First-principles data

Crystal, System, Functional, Remark, Result
(001)-oriented polar orthorhombic Hf0.5Zr0.5O2 (space group Pca2_1) between short-circuited titanium-terminated TiN(111) electrodes, "8 cation planes thick, ordered alloy, rock-salt TiN strained to fit the film, single domain, polarization counted from cubic fluorite, with Sn in place of all the outermost cations at its top interface, polarized away from the top interface, planes counted from the interface that the polarization points away from", r2SCAN+rVV10, not checked against measurements; an interface reacted; the film became distorted at an interface, "layer-projected DOS at the Fermi energy, cation layer 7 0.026 per eV per cation; layer-projected DOS at the Fermi energy, cation layer 8 0.27 per eV per cation"
shorted capacitor of tetragonal (P4mm) BaTiO3 (001) between Ru(0001) electrodes, "11 cation planes thick, ending in TiO2, hcp Ru strained to fit the film, abrupt single-domain model, planes counted from the interface that the polarization points away from", r2SCAN+rVV10, not checked against measurements, "layer-projected DOS at the Fermi energy, cation layer 7 0.33 per eV per cation; layer-projected DOS at the Fermi energy, cation layer 8 0.0041 per eV per cation; layer-projected DOS at the Fermi energy, cation layer 9 0.31 per eV per cation; layer-projected DOS at the Fermi energy, cation layer 10 0.0073 per eV per cation; layer-projected DOS at the Fermi energy, cation layer 11 0.31 per eV per cation"
orthorhombic (Pca2_1) Hf0.5Zr0.5O2(001) ferroelectric capacitor with W(110) electrodes at zero bias, "8 cation planes thick, ordered alloy, bcc W strained to fit the film, single domain, polarization counted from cubic fluorite, with Sn in place of all the outermost cations at its top interface, polarized toward the top interface, planes counted from the interface that the polarization points away from", r2SCAN+rVV10, not checked against measurements; an interface reacted, "layer-projected DOS at the Fermi energy, cation layer 7 0.017 per eV per cation; layer-projected DOS at the Fermi energy, cation layer 8 0.14 per eV per cation"
a shorted capacitor of wurtzite Al0.67Sc0.33N (0001) between Pt(111) electrodes, "8 cation planes thick, ordered alloy with zigzag chains of the rarer cation, fcc Pt strained to fit the film, abrupt single-domain model, polarized from bottom to top, with one added N atom in the layer of cation plane 5 from the bottom, one per 55 Å², neutral cell, planes counted from the interface that the polarization points away from", r2SCAN+rVV10, not checked against measurements, "layer-projected DOS at the Fermi energy, cation layer 7 0.011 per eV per cation; layer-projected DOS at the Fermi energy, cation layer 8 0.017 per eV per cation"
wurtzite ZnO(0001) capacitor with shorted MoSi2(110) electrodes, "8 cation planes thick, tetragonal MoSi2 strained to fit the film, abrupt single-domain model, planes counted from the interface that the polarization points away from", r2SCAN+rVV10, not checked against measurements; the electrode is strained by up to 5.6%, "layer-projected DOS at the Fermi energy, cation layer 7 0.012 per eV per cation; layer-projected DOS at the Fermi energy, cation layer 8 0.076 per eV per cation"
a shorted capacitor of tetragonal (P4mm) PbTiO3 (001) between Rh(001) electrodes, "16 cation planes thick, ending in TiO2 below and PbO above, fcc Rh strained to fit the film, abrupt single-domain model, polarized toward the top interface, planes counted from the interface that the polarization points away from", r2SCAN+rVV10, not checked against measurements, "layer-projected DOS at the Fermi energy, cation layer 7 2.3e-06 per eV per cation; layer-projected DOS at the Fermi energy, cation layer 8 6.9e-07 per eV per cation; layer-projected DOS at the Fermi energy, cation layer 9 1.9e-06 per eV per cation; layer-projected DOS at the Fermi energy, cation layer 10 2.8e-06 per eV per cation; layer-projected DOS at the Fermi energy, cation layer 11 3.8e-05 per eV per cation; layer-projected DOS at the Fermi energy, cation layer 12 6e-05 per eV per cation"
orthorhombic (Pca2_1) HfO2(001) ferroelectric capacitor with Mo(110) electrodes at zero bias, "8 cation planes thick, bcc Mo strained to fit the film, abrupt single-domain model, polarization counted from cubic fluorite, with 1 O removed for each outermost cation at its top interface, polarized away from the top interface, planes counted from the interface that the polarization points away from", r2SCAN+rVV10, not checked against measurements, "layer-projected DOS at the Fermi energy, cation layer 7 0.0075 per eV per cation; layer-projected DOS at the Fermi energy, cation layer 8 0.21 per eV per cation"
wurtzite-phase ZnO (0001) layer between two grounded N-terminated MoN (0001) contacts, "8 cation planes thick, NiAs-type MoN strained to fit the film, abrupt single-domain model, planes counted from the interface that the polarization points away from", r2SCAN+rVV10, not checked against measurements; an electrode reconstructed, "layer-projected DOS at the Fermi energy, cation layer 7 0.026 per eV per cation; layer-projected DOS at the Fermi energy, cation layer 8 0.046 per eV per cation"
(001)-oriented polar orthorhombic HfO2 (space group Pca2_1) between short-circuited nitrogen-terminated TiN(111) electrodes, "8 cation planes thick, rock-salt TiN strained to fit the film, abrupt single-domain model, polarization counted from cubic fluorite, planes counted from the interface that the polarization points away from", r2SCAN+rVV10, not checked against measurements; an electrode reconstructed, "layer-projected DOS at the Fermi energy, cation layer 7 0.00037 per eV per cation; layer-projected DOS at the Fermi energy, cation layer 8 0.0052 per eV per cation"
ferroelectric t-PbZr0.5Ti0.5O3(001) (P4mm) between (001)-oriented nickel plates with no voltage across them, "16 cation planes thick, ending in (Zr,Ti)O2 below and PbO above, ordered alloy, fcc Ni strained to fit the film, single domain, polarized toward the top interface, planes counted from the interface that the polarization points away from", r2SCAN+rVV10, not checked against measurements, "layer-projected DOS at the Fermi energy, cation layer 7 1.7e-06 per eV per cation; layer-projected DOS at the Fermi energy, cation layer 8 6.3e-07 per eV per cation; layer-projected DOS at the Fermi energy, cation layer 9 1e-06 per eV per cation; layer-projected DOS at the Fermi energy, cation layer 10 5.2e-06 per eV per cation; layer-projected DOS at the Fermi energy, cation layer 11 2.1e-05 per eV per cation; layer-projected DOS at the Fermi energy, cation layer 12 8.8e-05 per eV per cation"
a shorted capacitor of tetragonal (P4mm) PbZr0.5Ti0.5O3 (001) between Ir(001) electrodes, "17 cation planes thick, ending in PbO, ordered alloy, fcc Ir strained to fit the film, abrupt single-domain model, planes counted from the interface that the polarization points away from", r2SCAN+rVV10, not checked against measurements, "layer-projected DOS at the Fermi energy, cation layer 7 2.2e-05 per eV per cation; layer-projected DOS at the Fermi energy, cation layer 8 1.3e-06 per eV per cation; layer-projected DOS at the Fermi energy, cation layer 9 2.3e-06 per eV per cation; layer-projected DOS at the Fermi energy, cation layer 10 2.6e-06 per eV per cation; layer-projected DOS at the Fermi energy, cation layer 11 6.8e-06 per eV per cation; layer-projected DOS at the Fermi energy, cation layer 12 4.5e-05 per eV per cation"
short-circuited Hf/wz-Al0.75Y0.25N/Hf heterostructure with all layers (0001)-oriented, "8 cation planes thick, ordered alloy with zigzag chains of the rarer cation, hcp Hf strained to fit the film, single domain, planes counted from the interface that the polarization points away from", r2SCAN+rVV10, not checked against measurements; the electrode is strained by up to 5.0%; an interface reacted, "layer-projected DOS at the Fermi energy, cation layer 7 0.031 per eV per cation; layer-projected DOS at the Fermi energy, cation layer 8 0.078 per eV per cation"